{"compound": "tetragonal SrSnS2F", "space_group": "P4/nmm", "method": "DFT-r2SCAN", "wavelength (dip in reflectance) [nm]": 520, "reflectance (dip in reflectance) [%]": 14}
{"compound": "cubic SeBr2 (selenium dibromide)", "space_group": "Fd-3m", "method": "r2SCAN+rVV10", "wavelength (dip in reflectance) [nm]": 470, "reflectance (dip in reflectance) [%]": 16}
{"compound": "hexagonal Sr2Ag3In6", "space_group": "P-62m", "method": "DFT-r2SCAN", "wavelength (dip in reflectance) [nm]": 480, "reflectance (dip in reflectance) [%]": 57}
{"compound": "tetragonal La2SnO2", "space_group": "I4/mmm", "method": "DFT-r2SCAN", "wavelength (dip in reflectance) [nm]": 580, "reflectance (dip in reflectance) [%]": 10}